First-principles data

Task: estimate the r²SCAN result for NbZn2Al (P4/mmm).
Answer: density of states within about 0.2 eV of the Fermi level 0.215 states/eV per atom, mean Fermi velocity 7.137 10⁵ m/s, shear modulus (Hill average) 91.81 GPa, Young's modulus (Hill average) 224.9 GPa, elastic constant C11 250.5 GPa and elastic constant C12 80.52 GPa

Task: estimate the DFT-LDA result for Zr4O2SbS (P-6m2).
Answer: density of states within about 0.2 eV of the Fermi level 0.507 states/eV per atom